Task: estimate the PBEsol on HSE06 geometries result for Al on Hf's site next to interstitial Cu in monoclinic HfO2 (space group P21/c) (charge -1, spin 1/2, about C1 symmetry, nucleus: Cu with 2 O at 1.92 to 1.95 Å, 1 Al at 2.53 Å and 3 Hf at 2.60 to 2.84 Å, part of the defect and with the most spin) (remark: this charge is never the stable one).
Answer: net spin on the atom (in its Voronoi cell) 0.247 electrons

Q: What does LAK on r2SCAN geometries give for an O atom (bonded to 4 Ga; to 3 Ga without the defect; 3.26 Å from the defect) at interstitial H (charge -1; as a hydroxyl; nearest metals Ga at 2.5 Å, Ga at 2.5 Å, Ga at 2.8 Å, Ga at 2.9 Å and Ga at 3.1 Å) in amorphous Ga2O3 (remark: such values missed their lab check; a learned potential made the glass; metals trap two of the electrons)?
A: The quadrupole coupling C_Q of ¹⁷O is 3.76 MHz.

Q: What does r2SCAN+rVV10 give for the band of the antisymmetric Si-C stretch of CH3 bonded to Si (mixed with the rock of CH3 bonded to Si; 2 modes per cell) at the reacting site after the step SiMe3(NMe2) → SiMe3* + NMe2* on clean p(2×2)-reconstructed Si(100) surface with asymmetric dimers (slab model with a cell area of 1.2 nm²) (remark: the product may have lower forms)?
A: The harmonic wavenumber of the band's lowest mode is 684 cm-1 and the harmonic wavenumber of the band's highest mode is 698 cm-1.

Task: estimate the HSE06 result for a F dopant on an O site complexed with a P dopant on a Si site in HfSiO₄ (space group I4₁/amd) (charge -1, spin 1/2, about C1 symmetry, nucleus: Hf with 8 O at 2.04 to 2.29 Å, 3.46 Å from the atom with the most spin) (remark: this charge is never the stable one; the isotropic part lacks core polarization).
Answer: isotropic ¹⁷⁷Hf hyperfine coupling a -4.71 MHz and axial ¹⁷⁷Hf hyperfine coupling b (A∥ = a + 2b) -0.19 MHz

Task: estimate the LDA result for layered hexagonal AlN (flatness imposed) with an P content of 2.08% on the anion sublattice (relaxed lattice, Al₄₈PN₄₇ simulation cell) (remark: not checked against measurements).
Answer: energy relative to the wurtzite phase 207.5 meV per formula unit

Q: What does r2SCAN+rVV10 give for the band of the scissor of SiH2 bonded to C and Si (one mode per cell) at the reacting site after the step SiH3CH3(g) → SiH2CH3* + H* (at the two atoms of one dimer (bare Si and bare Si)) on clean 2×1-reconstructed Si₀.₂₅Ge₀.₇₅(001) surface (slab model with a cell area of 2.5 nm²) (remark: not checked against measurements; the product may have lower forms)?
A: The infrared intensity (per cell, field normal to the surface) is 2.9 km/mol.

Q: What does PBEsol on HSE06 geometries give for an As dopant on a N site complexed with a Fe dopant on a Ga site in α-GaN (charge +1, spin 2, about C3v symmetry, nucleus: Ga with 4 N at 1.92 to 1.98 Å, 2.85 Å from the atom with the most spin, mean of 3 alike) (remark: may be spin-contaminated; the isotropic part lacks core polarization)?
A: The isotropic ⁶⁹Ga hyperfine coupling a is 6.86 MHz and the axial ⁶⁹Ga hyperfine coupling b (A∥ = a + 2b) is 1.02 MHz.

Q: What does RPBE//rev-vdW-DF2 give for SiH₂CH₃ on the Si-terminated (112) surface of tetragonal MoSi₂ bearing 6.5 CH₃ species per nm² (periodic surface cell of 1.24 square nanometres) (remark: the same calculation in rev-vdW-DF2 missed its lab check on clean surfaces; the surface itself rearranges; the layer has a lower arrangement that the search missed; may include a further rebuilding of the surface)?
A: The formation energy (against CH4(g), SiH4(g) and H2(g)) is 1.30 eV and the change in adsorption energy from the clean surface (positive if weaker) is 1.46 eV.